{"formula": "low-density non-crystalline InGaZnO4 (mass density 4.75 g/cm³)", "case": "O atom (bonded to 2 In and 2 Zn; 3.26 Å from the defect) at interstitial H (charge +1; as a hydroxyl; nearest metals Zn at 2.4 Å, In at 2.5 Å, Zn at 2.8 Å, Zn at 2.9 Å and Ga at 3.2 Å)", "xc": "LAK on r²SCAN geometries", "remark": "such values missed their lab check; a learned potential made the glass; includes a lasting rearrangement of the glass", "quadrupole coupling C_Q of ¹⁷O [MHz]": -2.61}
{"formula": "polar orthorhombic (Pca21) HfO2 with La on 6.25% of the cation sites and compensating vacancies on 1.56% of the O sites", "case": "stress-free, one quasi-random Hf30La2O63 cell, uniform polarization reversal with oxygen crossing the cation planes, through Pbcm", "xc": "PBEsol", "remark": "the same calculation in r2SCAN+rVV10 missed its lab check; real films switch at far lower fields", "intrinsic coercive field from the path's steepest slope (forward) [MV/cm]": 17.9, "intrinsic coercive field from the path's steepest slope (backward) [MV/cm]": 17.8}
{"formula": "nitrogen dangling bond (two silicon neighbors) with added hydrogen close to the interface between Si3N4 and (001) silicon", "case": "4.2 Å into the amorphous Si3N4 from interface 2", "xc": "HISS", "remark": "one site in one model; a lower structure may be missing; not checked against measurements", "binding energy (positive if bound) relative to a free H atom (charge 0 before and after) [eV]": 5.02, "binding energy (positive if bound) relative to a free H atom (Fermi level at the VBM of Si) [eV]": 4.78, "binding energy (positive if bound) relative to a free H atom (Fermi level at mid-gap of Si) [eV]": 4.08, "binding energy (positive if bound) relative to a free H atom (Fermi level at the CBM of Si) [eV]": 3.38}
{"formula": "polar Pca2_1 Hf0.5Zr0.5O2(001) slab between the (110) faces of two molybdenum electrodes shorted together", "case": "8 cation planes thick, ordered alloy, bcc Mo strained to fit the film, abrupt single-domain model, polarization counted from cubic fluorite, with Y in place of all the outermost cations and 1/2 O removed for each outermost cation at its top interface, polarized toward the top interface", "xc": "r²SCAN+rVV10", "remark": "not checked against measurements", "out-of-plane zero-field polarization of the structure in the film's middle (counted from cubic fluorite) [μC/cm²]": 48.6, "electric displacement field in the film's middle [μC/cm²]": 46.9, "out-of-plane strain in the film's middle (relative to the bulk at the same in-plane lattice) [%]": 0.2, "mean out-of-plane polar cation-anion offset in the bulk [Å]": 0.29}
{"formula": "gas-phase dissociation PCl2(OiPr)⁺ → PCl2⁺ + OiPr", "xc": "ωB97M-V//ωB97X-D3(BJ)", "remark": "not checked against measurements", "dissociation energy at 0 K [eV]": 3.24}
{"formula": "amorphous HfO2 with 6.7 OH per nm²", "case": "surface O atom (bonded to H and Hf, and to Zr of the adsorbate; donating an H bond to O; level with the adsorbate-free surface's top heavy atom) beside intact adsorbed Zr(NMe2)4, coverage 0.84 per nm²", "xc": "PBEsol ΔSCF on r²SCAN+rVV10 geometries", "remark": "its lab check passed, but had no case like this; one small patch, and a learned potential made the glass; at best metastable, as a reacted form is lower; a bond of the surface opens", "core-level O 1s binding energy (from the vacuum level of the adsorbate-free surface, calibrated to one measured line) [eV]": 535.38, "core-level O 1s binding-energy shift (relative to the substrate's own line) [eV]": 0.87}
{"formula": "wurtzite-type AlN with yttrium on 25% of the cation sites, filling adjoining basal planes sequentially", "case": "stress-free, Al36Y12N48 cell", "xc": "r²SCAN+rVV10", "remark": "the cell is held, and may deform if free", "static permittivity perpendicular to c (at fixed strain)": 10.69, "static permittivity along c (at fixed strain)": 10.11}
{"formula": "gaseous bis(1-dimethylamino-2-propoxo)nickel (Ni(dmap)2)", "case": "O atom (bonded to C and Ni; one of 2 alike), isolated molecule", "xc": "RPBE ΔSCF on r²SCAN+rVV10 geometries", "remark": "its lab check passed, but lacked some of these elements", "core-level O 1s binding energy (from the vacuum level, calibrated to one measured line) [eV]": 535.07, "core-level O 1s binding-energy shift (relative to O bonded to 2 H in gaseous H2O) [eV]": -4.83}